{"compound": "AuCu", "space_group": "Pmma", "system": "neutral Au vacancy, 32-atom cell, Cu-rich", "method": "BEEF-vdW", "remark": "doubtful: it includes the strain energy of another functional's geometry", "formation energy [eV]": 0.61}
{"compound": "SrFeCr2O8", "space_group": "P-3", "system": "substitutional F impurity at the O site (1-fold site), sublattice concentration 1/24", "method": "GGA-PBEsol", "remark": "doubtful", "substitutional energy [eV]": -0.80}